Formula  Space group  Case  Method  Remark  Formation energy [eV]
AlInMgO4  R3m, no. 160  neutral missing O atom (v_O) (next to 3 In and 1 Mg), 28-atom host supercell, chemical potentials taken from the elemental phases  DFT (PBEsol)  -  4.7
ferroelectric LiO3Ta  -  neutral interstitial O (O_i), 40-atom host supercell, chemical potentials taken from the elemental phases  MACE-MPA-0+D3(BJ) (machine-learned potential)  -  1.8
CaClF  P4/nmm, no. 129  neutral interstitial Cl (Cl_i), referenced to the elemental phases, 24 atoms per supercell, biaxial ε_∥ = +0.75% in (001)  PBEsol+D3  doubtful: it includes the strain energy of another functional's geometry  3.5
Cd2MgO6Zn3  C2, no. 5  neutral missing Zn atom (v_Zn) (site 1 of 2), 36-atom host supercell, chemical potentials taken from the elemental phases  revPBE+D3(BJ)  doubtful: it includes the strain energy of another functional's geometry  5.8
Hf6Ta2TeSSe14  -  neutral Hf vacancy (site 4 of 4) in a sheet, 24-atom cell, from the pure elements  DFT (PBEsol)  doubtful: it includes the strain energy of another functional's geometry  5.4
O6Sr2TaTi  P4/mmm, no. 123  neutral missing O atom (v_O) (next to 1 Ta and 1 Ti), 30-atom host supercell, chemical potentials taken from the elemental phases  DFT (PBE)  -  6.2
ordered YTe0.5Se0.5  R-3m, no. 166  neutral missing Te atom (v_Te), 28-atom host supercell, chemical potentials taken from the elemental phases  WC  doubtful: it includes the strain energy of another functional's geometry  3.6
9R-SZn  R3m, no. 160  neutral O interstitial (O_i), supercell of 24 atoms, under sulfur-rich conditions  DFT (PBE)  -  0.3
O14Os3Sn15  Cm, no. 8  neutral Cu interstitial (Cu_i), 32-atom host supercell, chemical potentials taken from the elemental phases  DFT (PBEsol)  -  2.3
Si6C5Ge  P1  neutral Si-on-C antisite (site 4 of 5), 24-atom cell, from the pure elements  SevenNet-0 (machine-learned potential)  -  3.5
cubic BaSnO3  Pm-3m  neutral Sn interstitial, 35-atom cell, from the pure elements  PET-OMat-S (machine-learned potential)  -  7.9
corundum-type In2O3  R-3c  neutral O vacancy, 30-atom cell, O-rich  DFT (PBEsol)  doubtful: it includes the strain energy of another functional's geometry  3.9
trigonal Se  P3221  neutral Se interstitial, 27-atom cell, from the pure elements  SevenNet-l3i5+D3(BJ) (machine-learned potential)  -  1.0
AsIn4PSb2  R3m, no. 160  neutral missing As atom (v_As), 32-atom host supercell, chemical potentials taken from the elemental phases  MACE-MPA-0 (machine-learned potential)  -  1.4
Al2LiPt  Fm-3m, no. 225  neutral Al-on-Pt antisite (Al_Pt), 32-atom host supercell, chemical potentials taken from the elemental phases  optB88-vdW  doubtful: it includes the strain energy of another functional's geometry  3.5
B82-AlZr2  -  neutral missing Zr atom (v_Zr) (11-fold site), supercell of 36 atoms, under zirconium-rich conditions  PET-OMat-S (machine-learned potential)  -  2.3